Simulation summary

* AgAu (P4/mmm): PBE (remark: doubtful: it includes the strain energy of another functional's geometry) energy of mixing from Ag and Au in the Fm-3m structure -61.74 meV/atom